Computed values

GGA-PBEsol predicts that InGaBi2O8 (P-1) (remark: without LO-TO splitting) has a highest zone-center phonon frequency of 663 cm⁻¹. HSE predicts that LiF ((110) biaxial strain, ε = -0.8%) has a calculated smallest direct gap of 11.56 eV. In experiments on unstrained LiF (rock salt, Fm-3m), the band gap is 13.7 eV (mostly low-temperature values).